We ran r2SCAN meta-GGA on Fe at an interstitial site (Fe_i) in C54-titanium disilicide and found that its binding energy of a single interstitial Fe atom is -1.60 eV, its relaxation volume of one Fe interstitial is 16.6 Å³ and its ΔM_tot of the cell on adding one Fe atom is 0.00 μ_B.
When interstitial Fe in Lu2Mo3O12 in Pbcn is calculated with r2SCAN meta-GGA, the binding energy of a single interstitial Fe atom is -2.24 eV, the relaxation volume of one Fe interstitial is -1.4 Å³ and the ΔM_tot of the cell on adding one Fe atom is 4 μ_B.